Simulation summary

Si(100)-2×1 surface saturated with H–Si–Si–OH dimers, all oriented the same way within a row, N atom (in a molecule with no bond to the surface; bonded to N and C; accepting an H bond from O) of intact adsorbed benzotriazole, surface concentration Γ = 0.85 nm⁻²
functional: r2SCAN ΔSCF on r2SCAN+rVV10 geometries
remark: not checked against measurements; the surface is metastable, as it has a lower form; less sure, as electrons probably drifted into a level that the hole pulls down
core-level N 1s binding-energy shift (relative to N bonded to N and C in gaseous benzotriazole): -0.28 eV
final-state (screening) part of the N 1s shift (relative to N bonded to N and C in gaseous benzotriazole): -1.37 eV

pristine molybdenum (110) substrate, N atom (bonded to O and Co, and to 3 Mo of the surface) of intact adsorbed Co(CO)3(NO), surface concentration Γ = 0.89 nm⁻²
functional: PBEsol ΔSCF on r2SCAN+rVV10 geometries
remark: not checked against measurements
core-level N 1s binding-energy shift (relative to N bonded to O and Co in gaseous Co(CO)3(NO), after adding the adsorbate-free surface's work function): -4.63 eV

Si<sub>3</sub>N<sub>4</sub> on the polar planes of GaN, N atom (bonded to 1 N at 1.64 Å, 2 Si at 1.78 to 1.82 Å and 1 Ga at 2.06 Å; 2.7 Å from the defect's centre; 1.3 Å into the amorphous Si3N4 from the interface at the Ga face (0001) of GaN) at an N dangling bond (backed by two Si and one Ga) (charge +1; 1.3 Å into the amorphous Si3N4 from the interface at the Ga face (0001) of GaN) in a stack
functional: PBEsol ΔSCF on HSE06 geometries
remark: atoms' shifts narrowly missed their lab check; one small model of the interface; includes a wider rearrangement of the stack; includes this model's interface dipole
core-level N 1s binding-energy shift (relative to the mean line inside the GaN without the defect): 1.85 eV
initial-state part of the N 1s shift (relative to the mean line inside the GaN without the defect): 1.61 eV
final-state (screening) part of the N 1s shift (relative to the mean line inside the GaN without the defect): 0.24 eV

hydroxylated (-111) surface of monoclinic HfO<sub>2</sub> with 2.3 terminal and 2.3 bridging OH groups per nm², N atom (in C4H12N2Zr; bonded to 2 C and Zr) of the adsorbed product of the step O-H* + O-Zr(NMe2)3* → (O)2Zr(NMe2)2* + HNMe2 (earlier: Zr(NMe2)4 binds at O-H and loses NMe2 as HNMe2), surface concentration Γ = 0.76 nm⁻²
functional: r2SCAN ΔSCF on r2SCAN+rVV10 geometries
remark: not checked against measurements; the product may have lower forms
core-level N 1s binding-energy shift (relative to N bonded to 2 C and Zr in gaseous Zr(NMe2)4): -0.24 eV
initial-state part of the N 1s shift (relative to N bonded to 2 C and Zr in gaseous Zr(NMe2)4): 0.66 eV
final-state (screening) part of the N 1s shift (relative to N bonded to 2 C and Zr in gaseous Zr(NMe2)4): -0.90 eV

NH<sub>2</sub>/NH-terminated β-Si<sub>3</sub>N<sub>4</sub>(0001) with 6.0 NH<sub>2</sub> nm⁻² and 6.0 NH nm⁻², N atom (in NH; bonded to H, and to N of the surface; accepting an H bond from N) of reacted atomic N (turned into NH (with H from the slab, on N)), surface concentration Γ = 0.67 nm⁻²
functional: PBEsol ΔSCF on r2SCAN+rVV10 geometries
remark: not checked against measurements; other products may be lower; less sure, as electrons probably drifted into a level that the hole pulls down; about the mean of a spin-split line
core-level N 1s binding-energy shift (relative to N bonded to 3 H in gaseous NH3): -3.05 eV

clean Ge(100)-p(2×2) with buckled dimers, N atom (bonded to 2 C and Si, and to Ge of the surface; one of 2 alike) of intact adsorbed SiH(NMe2)3, surface concentration Γ = 0.78 nm⁻²
functional: HSE06 ΔSCF on r2SCAN+rVV10 geometries
remark: not checked against measurements
core-level N 1s binding-energy shift (relative to N bonded to 2 C and Si in gaseous SiH(NMe2)3): 1.33 eV

α-cristobalite SiO2(101) with 4.9 single silanols per nm², N atom (in C8H22HfN3; bonded to 2 C and Hf; one of 2 alike) of the adsorbed product of the step O-Hf(NEt2)3* + NH3 → O-Hf(NH2)(NEt2)2* + HNEt2 (earlier: Hf(NEt2)4 binds at O-H and loses NEt2 as HNEt2), coverage 0.61 per nm²
functional: PBEsol ΔSCF on r2SCAN+rVV10 geometries
remark: not checked against measurements; the product may have lower forms
core-level N 1s binding-energy shift (relative to N bonded to 2 C and Hf in gaseous Hf(NEt2)4): 0.15 eV

AlN(10-10) with one NH<sub>2</sub> adsorbed at each top-layer Al site and one H at each top-layer N site, N atom (in C2H8AlN2; bonded to H, N and Al; accepting 2 H bonds from N, donating an H bond to N) of the adsorbed product of the step N-AlEt2* + N2H4 → N-AlEt(NHNH2)* + C2H6 (earlier: AlEt3 monomer binds at N-H and loses Et as C2H6), surface concentration Γ = 1.08 nm⁻²
functional: HSE06 ΔSCF on r2SCAN+rVV10 geometries
remark: not checked against measurements; the product may have lower forms
core-level N 1s binding-energy shift (relative to N bonded to 2 H and N in gaseous N2H4): -3.73 eV

gallium(III) nitride (GaN), aluminum dopant on a gallium site adjacent to a fluorine dopant on a nitrogen site, charge 0, atom: N with 1 Al at 1.85 Å and 3 Ga at 1.95 to 1.97 Å, 1.9 Å from the defect
functional: r2SCAN ΔSCF
remark: such values missed their lab check
core-level N 1s binding-energy shift (relative to the perfect crystal): 0.07 eV
initial-state part of the N 1s shift (relative to the perfect crystal): -0.06 eV
final-state (screening) part of the N 1s shift (relative to the perfect crystal): 0.13 eV

SiO<sub>2</sub>/Si<sub>3</sub>N<sub>4</sub>, N atom (bonded to 2 Si at 1.69 to 1.75 Å and 1 Al at 1.76 Å; bonded to the added Al; 3.0 Å into the amorphous Si3N4 from the interface) at a Si dangling bond (backed by three N) with Al in place of the Si (charge 0; 1.8 Å into the amorphous Si3N4 from the interface) in a stack
functional: HSE06 ΔSCF
remark: atoms' shifts narrowly missed their lab check; one small model of the interface
core-level N 1s binding-energy shift (relative to the mean line inside the amorphous Si3N4 without the defect): -0.45 eV

bare W(110), N atom (bonded to 2 H and C, and to W of the surface) of intact adsorbed BuNH2, coverage 0.88 per nm²
functional: r2SCAN ΔSCF on r2SCAN+rVV10 geometries
remark: not checked against measurements
core-level N 1s binding-energy shift (relative to N bonded to 2 H and C in gaseous BuNH2, after adding the adsorbate-free surface's work function): 0.17 eV
initial-state part of the N 1s shift (relative to N bonded to 2 H and C in gaseous BuNH2, after adding the adsorbate-free surface's work function): 3.16 eV
final-state (screening) part of the N 1s shift (relative to N bonded to 2 H and C in gaseous BuNH2, after adding the adsorbate-free surface's work function): -2.99 eV

hydroxylated anatase TiO<sub>2</sub>(001) at a terminal OH coverage of 4.7 nm⁻², N atom (bonded to H, C and N; donating an H bond to O) of intact adsorbed 1,2,4-triazole, surface concentration Γ = 0.78 nm⁻²
functional: r2SCAN ΔSCF on r2SCAN+rVV10 geometries
remark: not checked against measurements; the real surface's full reconstruction is left out
core-level N 1s binding-energy shift (relative to N bonded to H, C and N in gaseous triazole): -0.77 eV
initial-state part of the N 1s shift (relative to N bonded to H, C and N in gaseous triazole): 0.71 eV
final-state (screening) part of the N 1s shift (relative to N bonded to H, C and N in gaseous triazole): -1.48 eV

fluorinated wurtzite ZnO(10-10) slab, 11.9 F per nm², N atom (bonded to 2 C and Si, and to Zn of the surface) of intact adsorbed SiMe3(NMe2), surface concentration Γ = 0.75 nm⁻²
functional: HSE06 ΔSCF on r2SCAN+rVV10 geometries
remark: not checked against measurements; the surface is metastable, as it has a lower form; a bond of the surface opens
core-level N 1s binding-energy shift (relative to N bonded to 2 C and Si in gaseous SiMe3(NMe2)): 2.48 eV

hydroxylated monoclinic ZrO2(-111), with 4.5 bridging OH per nm², N atom (in C12H29N3Ta; bonded to C and Ta, and to Zr of the surface) of the adsorbed product of the step O-H* + Ta(NtBu)(NEt2)3 → O-Ta(NtBu)(NEt2)2* + HNEt2, coverage 0.75 per nm²
functional: r2SCAN ΔSCF on r2SCAN+rVV10 geometries
remark: not checked against measurements; the product may have lower forms
core-level N 1s binding-energy shift (relative to N bonded to C and Ta in gaseous Ta(NtBu)(NEt2)3): -0.63 eV
initial-state part of the N 1s shift (relative to N bonded to C and Ta in gaseous Ta(NtBu)(NEt2)3): 0.48 eV
final-state (screening) part of the N 1s shift (relative to N bonded to C and Ta in gaseous Ta(NtBu)(NEt2)3): -1.11 eV

Si<sub>3</sub>N<sub>4</sub> on the polar planes of Al<sub>0.25</sub>Ga<sub>0.75</sub>N, N atom (bonded to 2 Si at 1.60 to 1.64 Å with an angle of 131°; 1.8 Å from the defect's centre; 3.7 Å into the amorphous Si3N4 from the interface at the N face (000-1) of Al0.25Ga0.75N) at an N vacancy (charge -1; 2.3 Å into the amorphous Si3N4 from the interface at the N face (000-1) of Al0.25Ga0.75N) in a stack
functional: PBEsol ΔSCF on HSE06 geometries
remark: atoms' shifts narrowly missed their lab check; one small model of the interface; includes a wider rearrangement of the stack; a bond of the stack has broken; a lower structure may be missing
core-level N 1s binding-energy shift (relative to the same atom without the defect): -1.29 eV
initial-state part of the N 1s shift (relative to the same atom without the defect): -1.30 eV
final-state (screening) part of the N 1s shift (relative to the same atom without the defect): 0.01 eV

chlorinated α-Al<sub>2</sub>O<sub>3</sub>(0001) surface holding 5.1 bridging OH and 5.1 terminal Cl per nm², N atom (in C6H18N3Zr; bonded to 2 C and Zr; one of 2 alike) of the adsorbed product of the step O-H* + Zr(NMe2)4 → O-Zr(NMe2)3* + HNMe2, surface concentration Γ = 0.73 nm⁻²
functional: PBEsol ΔSCF on r2SCAN+rVV10 geometries
remark: not checked against measurements; the product may have lower forms
core-level N 1s binding-energy shift (relative to N bonded to 2 C and Zr in gaseous Zr(NMe2)4): 1.99 eV